First-principles data

With SG4, we obtain for Au2CuIn4 (C2/m) (at 1 GPa) a cell volume per atom of 20.2 Å³/atom.
Calculations on Al2Sr2O5 (No. 71) with DFT-HSE06 yield a cell volume per atom of 19.9 Å³/atom.
Calculations on Sc2CoGaGe (C2/m) with DFT-PBEsol yield a cell volume per atom of 16.7 Å³/atom.
With MS1, we obtain for InHfS2 (No. 166) a cell volume per atom of 24.8 Å³/atom.
Calculations on TiHfMgO5 (No. 36) ((001) plane strained biaxially by +1.6%) with MACE-MPA-0 (machine-learned potential) yield a cell volume per atom of 12.9 Å³/atom.
Calculations on Al6CuIr3 (No. 156) ((0001) plane strained biaxially by -1%) with DFT-PBEsol yield a cell volume per atom of 15.2 Å³/atom.
With PET-OMat-S (machine-learned potential), we obtain for GeSiCSn (No. 25) a cell volume per atom of 18.8 Å³/atom.
With DFT-HSE06, we obtain for Cd6HgSe5Te2 (No. 160) a cell volume per atom of 30.8 Å³/atom.